Calculated properties

Formula & Symmetry & Case & Method & Electron effective mass [m_e] \\
\hline
ZnGeO2 & P4mm, #99 & - & LDA & 0.94 \\
ordered Hf0.25Zr0.75O2 & I-42m, #121 & -0.8% biaxial strain parallel to (110) & PBE & 0.83 \\